Computed values

When a (1 0 3)-oriented surface of tetragonal In₂Y₄O (space group I4/mmm, No. 139) (outermost layer half a plane of Y, subsurface In) is calculated with r2SCAN, the surface energy is 1.19 J/m2.
When diffusion of interstitial Cr in SiGe (ordered zinc-blende, q=+1, unpaired electrons: 5) is calculated with RPA+ on HSE06's orbitals, the migration barrier (in all three dimensions) is 0.61 eV.